SevenNet-l3i5 (machine-learned potential) gives Zr2VCr2N5 in R3m a lowest zone-centre optic mode frequency (negative when imaginary) of 85.57 1/cm.